| Formula | Space group | Case | Theory | Result |
|---|---|---|---|---|
| PrRhSi | P4/nmm | - | DFT (PBEsol) | crystal density 7.906 g/cm3; average nearest-neighbor distance 2.627 Å; length of lattice vector a 4.037 Å; length of lattice vector c 7.006 Å; average nearest-neighbor distance at the 4-coordinate Rh site 2.426 Å |
| IrPt2 | I4/mmm | - | r2SCAN meta-GGA | 300 K lattice-scattering resistivity in the basal plane 13.84 micro-ohm cm; phonon-limited electrical resistivity ρ<sub>c</sub> at 300 K 14.23 micro-ohm cm; dimensionless electron–phonon coupling λ<sub>el</sub>-ph 0.728; mean free path l<sub>e</sub> of conduction electrons at 300 K 3.434 nm |
| LiLa<sub>2</sub>AuO<sub>2</sub>Se<sub>2</sub> | P-4m2 | (001) biaxial strain, ε = +2.4% | vdW-DF-C09 | computed lowest direct bandgap 1.311 eV |
| Li<sub>2</sub>InAlSeS<sub>3</sub> | P1 | (001) biaxial strain, ε<sub>∥</sub> = +1.6%, ε<sub>⊥</sub> = 0 | HSE06 hybrid DFT | computed lowest direct bandgap 3.688 eV; strain energy E<sub>s</sub> 2.943 meV per atom; mean biaxial stress (tension positive) 1.288 GPa |